Calculated properties

Crystal, Symmetry, experiment, Theory, Remark, Formation energy from the elements [eV/atom]
GeSc2Se2Te2, #44, -, DFT (PBE), doubtful: it includes the strain energy of another functional's geometry, -0.94
sodium iodide, #225, formation enthalpy -288 kJ/mol (298 K), PBE+D3(BJ), doubtful: it includes the strain energy of another functional's geometry, -1.55
β-ZrSi, Cmcm, ZrSi (orthorhombic): formation enthalpy -35.4 kcal/mol, DFT (PBE), doubtful: it includes the strain energy of another functional's geometry, -0.94
InAlO3, #155, -, SevenNet-0 (machine-learned potential), -, -2.23
MnP-type NiSi, Pnma, formation enthalpy -85.3 kJ/mol (298 K), DFT (PBE), doubtful: it includes the strain energy of another functional's geometry, -0.48
Co3NiGeSi3, #6, -, DFT (PBEsol), -, -0.54
Ti3Nb3Al2C4, P-3m1, -, revTPSS, doubtful: it includes the strain energy of another functional's geometry, -0.79
FeCoPtNi, Pmmm, -, BLYP, doubtful: it includes the strain energy of another functional's geometry, -0.08
WMoAs2I2, #6, -, PBE+D3(BJ), -, 0.00
NbMn, #166, -, DFT-LDA, doubtful: it includes the strain energy of another functional's geometry, 0.35
FePCl, #31, -, DFT-LDA, doubtful: it includes the strain energy of another functional's geometry, -0.61
WSeTe, #186, -, r²SCAN+rVV10, doubtful: it includes the strain energy of another functional's geometry, -0.30
IrNiGaBi, #31, -, DFT (PBEsol), -, -0.08
orthorhombic barium dichloride, -, "formation enthalpy -858.6 kJ/mol (α, 298.15 K, solution calorimetry)", DFT (PBEsol), -, -2.63
Li6Cl4IBr, #65, -, PBEsol+D3(BJ), -, -1.84
ordered Sn0.5Ge0.5Se, #26, -, optB88-vdW, doubtful: it includes the strain energy of another functional's geometry, -0.36